Computed values

compound, symmetry, system, functional, remark, result, expt.
IrNi, Pm-3m, -, PBEsol+DMFT, -, largest paramagnetic-state d-shell local moment at long times 0.104 Bohr magnetons; maximum instantaneous local moment of a d shell 1.069 Bohr magnetons; quasiparticle mass enhancement factor m*/mb 1.203, -
Ta3Ni, Pm-3n, -, MACE-MPA-0 (machine-learned potential), without LO-TO splitting, highest phonon wavenumber at q = 0 (without LO–TO splitting) 117 cm^-1, -
rock-salt MgSe, -, at 1.5 GPa, DFT-PBEsol, -, V/N 20 Å³ per atom, -
Ga2B4As3Sb3, P3m1, -1% biaxial strain in the (0001) plane, LDA+SOC, -, theoretical band-gap energy 0.1 eV, -
Ag2Cu3, C2/m, -, hybrid DFT (HSE06), -, "near-Fermi-level density of states (DOS, window half-width ≈ 0.4 eV) 0.236 states/eV per atom", -
FeNb5, P4/mmm, -, DFT-PBEsol, -, net magnetic moment μ 0.1 μB per atom, -
Zr3ON, R-3, -, DFT-PBEsol, -, intrinsic resistivity at 300 K 68 micro-ohm cm, -
K2CsBr3, Immm, -, DFT (r2SCAN), -, lowest zone-center optical phonon frequency (negative if imaginary) 41.77 cm^-1; average ε∞ 2.449; orientationally averaged refractive index in the long-wavelength limit 1.565, -
TaK3SeTe3, R3m, -, DFT-PBEsol, -, theoretical minimum vertical band gap 1.269 eV, -
CuRhAgSi, F-43m, -, r2SCAN+SOC, -, V/N 13 Å³ per atom, -
ordered ZrPtGe0.5Sn0.5, R3m, -, PET-MAD-S 1.6 (machine-learned potential), -, incompressibility 134 GPa, -
AuPdV2S4, P-3m1, -, DFT-PBEsol, -, formation energy from the elements -0.8 eV atom⁻¹, -
TiZrSn2As2, P4mm, on the lattice of TiZrSn2Sb2, hybrid DFT (HSE06), -, "near-Fermi-level density of states (DOS, window half-width ≈ 0.2 eV) 0.450 states/eV per atom", -
Au2VZr5, P-4m2, -, WC, not the ground state; doubtful: it includes the strain energy of another functional's geometry, formation energy from the elements -0.3 eV atom⁻¹, -
AcGaF6, R-3m, at 4 GPa, DFT (r2SCAN), without LO-TO splitting, highest phonon wavenumber at q = 0 (without LO–TO splitting) 608 cm^-1, -
SnZnP2, R3m, -, DFT (r2SCAN), -, cell parameter a 4.001 Å; cell parameter along the c axis 19.60 Å; ρ_calc 4.512 g/cm^3; mean nearest-neighbour (NN) spacing 2.414 Å; mean separation ⟨d⟩ between phosphorus and its 4 closest neighbors 2.464 Å, "SnZnP2 (chalcopyrite, I-42d): density = 4.52 g/cm³ (298 K, X-ray)"